Task: estimate the harmonic transition-state theory on rev-vdW-DF2 result for the dissociation of Al(N(CH3)2)I2* into Al(N(CH3)2)I* and I* on Al-terminated Al3Ti(110) (remark: this method missed its lab check on barriers).
Answer: log10 of the forward rate constant in s⁻¹ (200 °C) 11.7, log10 of the forward rate constant in s⁻¹ (300 °C) 11.8, log10 of the forward rate constant in s⁻¹ (400 °C) 11.9, log10 of the backward rate constant in s⁻¹ (300 °C, per site at unit coverages) 11.7 and log10 of the reaction probability per collision from the gas (300 °C) 0.0

Task: estimate the harmonic transition-state theory on rev-vdW-DF2 result for the ALD surface step TiHI3* + H* → TiI3* + H2* on the Al-terminated γ-TiAl(110) slab (remark: this method missed its lab check on barriers; the saddle is only one stage's, and another may be higher; a lower path, on which other bonds change too, may exist; DFT didn't follow the whole path).
Answer: log10 of the forward rate constant in s⁻¹ (200 °C, per site at unit coverages) -1.1, log10 of the forward rate constant in s⁻¹ (300 °C, per site at unit coverages) 1.5, log10 of the forward rate constant in s⁻¹ (400 °C, per site at unit coverages) 3.3 and log10 of the backward rate constant in s⁻¹ (300 °C, per site at unit coverages) 6.3

Q: What does harmonic transition-state theory on r2SCAN+rVV10//rev-vdW-DF2 give for the loss of one H atom from adsorbed CH2NH to the Hf/N-terminated HfN(100) surface, leaving CHNH* and H* (remark: the same calculation in rev-vdW-DF2 missed its lab check on barriers; the program warned about an electronic state)?
A: The log10 of the forward rate constant in s⁻¹ (200 °C) is 5.8, the log10 of the forward rate constant in s⁻¹ (300 °C) is 7.0, the log10 of the forward rate constant in s⁻¹ (400 °C) is 7.9, the log10 of the backward rate constant in s⁻¹ (300 °C, per site at unit coverages) is 7.5 and the log10 of the reaction probability per collision from the gas (300 °C) is 0.0.

Task: estimate the harmonic transition-state theory on RPBE//rev-vdW-DF2 result for cyclo[CCH(O)CCHCHCH](ads) → CCHCHCHCCHO(ads) on Mo(111).
Answer: log10 of the forward rate constant in s⁻¹ (200 °C) 4.9, log10 of the forward rate constant in s⁻¹ (300 °C) 6.5, log10 of the forward rate constant in s⁻¹ (400 °C) 7.5 and log10 of the backward rate constant in s⁻¹ (300 °C) 1.9

Task: estimate the harmonic transition-state theory on RPBE//rev-vdW-DF2 result for the reaction Al(CH3CH(CH2)CH3)2(iPr-amd)* → Al(CH3CH(CH2)CH3)(iPr-amd)* + CH3CH(CH2)CH3* on Al/Ni-terminated NiAl(110) (iPr-amd: N,N'-diisopropylacetamidinate) (remark: the reactant is unbound in this method, so this means little).
Answer: log10 of the forward rate constant in s⁻¹ (200 °C) -3.5, log10 of the forward rate constant in s⁻¹ (300 °C) -0.8 and log10 of the forward rate constant in s⁻¹ (400 °C) 1.1

Task: estimate the harmonic transition-state theory on optB88-vdW//rev-vdW-DF2 result for the reaction cyclo[C(CHC)CHCHCHCH]* → CHCHC(CHC)CHCH* on Co(0001) (remark: the same calculation in rev-vdW-DF2 missed its lab check on barriers).
Answer: log10 of the forward rate constant in s⁻¹ (200 °C) 3.4, log10 of the forward rate constant in s⁻¹ (300 °C) 5.0, log10 of the forward rate constant in s⁻¹ (400 °C) 6.2 and log10 of the backward rate constant in s⁻¹ (300 °C) 8.3

Task: estimate the harmonic transition-state theory on RPBE//rev-vdW-DF2 result for the reaction TiCl* → Ti* + Cl* on Si-terminated C54-TiSi2(111) precovered with 8.8 Si per nm² (supercell area of 1.36 nm²).
Answer: log10 of the forward rate constant in s⁻¹ (200 °C) 0.8, log10 of the forward rate constant in s⁻¹ (300 °C) 2.7, log10 of the forward rate constant in s⁻¹ (400 °C) 4.1 and log10 of the backward rate constant in s⁻¹ (300 °C, per site at unit coverages) 10.4

Task: estimate the harmonic transition-state theory on RPBE//rev-vdW-DF2 result for the reaction IrCp(CO)2* + O* → IrCp(CO)* + CO2* on Ir(111) (remark: only an estimate, as no saddle converged).
Answer: log10 of the forward rate constant in s⁻¹ (200 °C, per site at unit coverages) 8.1, log10 of the forward rate constant in s⁻¹ (300 °C, per site at unit coverages) 9.1 and log10 of the forward rate constant in s⁻¹ (400 °C, per site at unit coverages) 9.9